DFT results

Compound, Space group, Case, Functional, Remark, Result
YIr2O6 (yttrium iridium oxide), "P-31m, trigonal", -, MS-B86bl, not the ground state, net spin moment 0.33 μB/atom
YNbN2 (yttrium niobium nitride), "Pnma, orthorhombic", "(010) surface, slab thickness = 8.1 Å", HSE, -, average DOS within approximately ±0.2 eV of the Fermi level 0.239 states/eV per atom
Hf2PtAu, P21/m, -, HSE, doubtful: it includes the strain energy of another functional's geometry, ΔE_f -0.90 eV atom⁻¹
SiSb2Te4, "R-3m, rhombohedral", -, optPBE-vdW, -, computed band-gap energy 0.32 eV